Compound & Symmetry & Functional & Remark & Calculated gap between filled and empty bands at the mesh's k-points, which can be wider than the band gap (0 if under 0.1 eV) [eV] \\
\hline
SmNiP & #194 & DFT (PBE) & 4f levels left out & 0.00 \\